InGaPSb(11-20) (R3m), 6.4-Å-thick slab / GGA-PBE / CBM depth below vacuum 4.65 eV
GaBSb2(11-20) (R3m), 6.1-Å-thick slab / GGA-PBE / CBM depth below vacuum 4.00 eV
beta-Sn3N4 (P63/m), (0001) surface, 6.9 Å film / GGA-PBEsol / CBM depth below vacuum 5.06 eV
GaAl2As2Sb (P3m1), (11-20) surface, 4.1 Å film / GGA-PBEsol / CBM depth below vacuum 3.76 eV
Bi2O2Se (I4/mmm), (101) surface, 3.7 Å film / PBE+D3(BJ) / CBM depth below vacuum 3.31 eV
HfS2, two-dimensional crystal / GGA-PBE / CBM depth below vacuum 5.13 eV
HfSSe (P3m1), two-dimensional crystal, N = 2 layers / PBE+D3(BJ) / CBM depth below vacuum 5.05 eV
MgO(0 0 1), 4.2-Å-thick slab / GGA-PBE / CBM depth below vacuum 1.98 eV; vs observed: MgO (Fm-3m): electron affinity 0.85 eV
Al2GeSiO7(0 1 0) (Cm), 11.8-Å-thick slab / GGA-PBE / CBM depth below vacuum 4.19 eV
SiGe(0001) (P-6m2), d_slab = 12.9 Å, hydrogen termination / SCAN / CBM depth below vacuum 3.66 eV
SnCdSSe (R3m), two-dimensional crystal, N = 2 layers / HSE06@PBE (remark: doubtful) / CBM depth below vacuum 4.32 eV
PbCl2-type ThS2(0 0 1) (Pnma), 4.3-Å-thick slab / GGA-PBEsol / CBM depth below vacuum 3.82 eV
zinc-blende BP(1 1 0), 9.6-Å-thick slab / HSE / CBM depth below vacuum 4.85 eV
ZnSnS2 (R3m), two-dimensional crystal, N = 3 layers / rev-vdW-DF2 (remark: doubtful) / CBM depth below vacuum 4.59 eV
1T-HfSe2, two-dimensional crystal, N = 4 layers / PBE+D3(BJ) / CBM depth below vacuum 5.09 eV
hafnon (HfSiO4), (1 1 0) facet, 7.0-Å-thick slab / GGA-PBE / CBM depth below vacuum 3.61 eV
SnGe2 (P-3m1), (10-11) surface, 6.9 Å film, hydrogen-capped / PBEsol+D3(BJ) / CBM depth below vacuum 4.21 eV
SnSi5(0 1 0) (Imm2), d_slab = 5.9 Å, hydrogen termination / r2SCAN+rVV10 / CBM depth below vacuum 3.15 eV
AlTaO4(1 1 0) (C2/m), 7.2-Å-thick slab / DFT-LDA / CBM depth below vacuum 3.63 eV
GaSb(1 1 0), 10.8-Å-thick slab / r²SCAN / CBM depth below vacuum 4.00 eV; vs observed: electron affinity 4.06 eV (single crystal, (110) face, photoelectric threshold minus gap)
In4Se3S (Cm), two-dimensional crystal, N = 2 layers / PBE+D3(BJ) (remark: doubtful) / CBM depth below vacuum 4.66 eV
GaBAsSb(11-20) (R3m), 7.7-Å-thick slab / HSE06@PBE / CBM depth below vacuum 3.97 eV
BN, carbon substitutional on nitrogen (CN) in a sheet, 1-in-16 replacement / r²SCAN / CBM depth below vacuum 4.54 eV
CdSb (Pbca), (010) surface, 12.4 Å film / vdW-DF-cx / CBM depth below vacuum 4.06 eV
In3As2Sb(11-20) (P3m1), 6.6-Å-thick slab / GGA-PBE / CBM depth below vacuum 4.32 eV
Cd2STe(11-20) (R3m), 4.4-Å-thick slab / GGA-PBE / CBM depth below vacuum 3.66 eV
Ti2N2O(0 1 0) (Cmc21), 9.0-Å-thick slab / DFT-LDA / CBM depth below vacuum 2.89 eV
ZnTe(1 1 0), 17.3-Å-thick slab / BLYP+U / CBM depth below vacuum 3.23 eV; vs observed: ZnTe (cubic, F-43m): electron affinity 3.53 eV (298 K)
N-melilite La2Si3N4O3(1 0 0), 3.9-Å-thick slab / WC / CBM depth below vacuum 1.84 eV
thortveitite-type Mg2As2O7(1 1 0), 10.4-Å-thick slab / r²SCAN / CBM depth below vacuum 3.71 eV
AlBNP(11-20) (P3m1), 6.3-Å-thick slab / GGA-PBE / CBM depth below vacuum 3.39 eV
villiaumite (NaF), (0 0 1) facet, 11.7-Å-thick slab / rSCAN / CBM depth below vacuum 0.76 eV